r²SCAN gives Ca2PO3N (space group Pnma) a net magnetic moment of 0.0 μB/atom.

r²SCAN predicts that LuCuO3 (space group Pnma) has a net magnetic moment of 0.0 μB/atom.

r2SCAN+U predicts that Sr2Cr2F10·H2O (space group Cmce) (remark: the magnetic order is undecided) has a net magnetic moment of 0.0 μB/atom.

r2SCAN+rVV10 gives SrPd2Bi2 (space group P21/m) a net magnetic moment of 0.0 μB/atom.

r²SCAN gives Cu9Au5 (space group R-3m) a net magnetic moment of 0.0 μB/atom.

r²SCAN predicts that CaAl4 (space group I4/mmm) has a net magnetic moment of 0.0 μB/atom.

r2SCAN+U+rVV10 gives CaFe2O4 (space group Cmcm) a net magnetic moment of 0.0 μB/atom.

r²SCAN gives Ba4Sb2O9 (space group P63/m) a net magnetic moment of 0.0 μB/atom.

r²SCAN gives FeGa4Al (space group I4/mcm) a net magnetic moment of 0.3 μB/atom.

vdW-DF-cx gives GeAs4Se7 (space group P-3m1) a net magnetic moment of 0.0 μB/atom.

r2SCAN+rVV10 gives Sr3CdO4 (space group Cmmm) a net magnetic moment of 0.0 μB/atom.

r²SCAN predicts that Y4Ag3In (space group R-3m) has a net magnetic moment of 0.0 μB/atom.